Computed values

r²SCAN run on an O vacancy with added F near the interface of amorphous ZrO2 on amorphous Al2O3, 0.1 Å into the amorphous Al2O3 from interface 1 (remark: one site in one model; a metastable level in HSE06; the glass itself may hold the carrier; the same calculation in HSE06 missed its lab check) finished: thermodynamic charge-state transition energy (0/-1) measured from the valence band top of amorphous ZrO₂ = 3.71 eV